Computed values

With ωB97M-V/SMD//B3LYP-D4 with no outer waters, we obtain for [TiCl$_{3}$(H$_{2}$O)$_{3}$] in water (octahedral, S = 1/2) a lowest Wiberg bond order from Ti to Cl of 0.58, a highest Wiberg bond order from Ti to Cl of 0.81, a lowest Wiberg bond order from Ti to water of 0.29 and a highest Wiberg bond order from Ti to water of 0.36.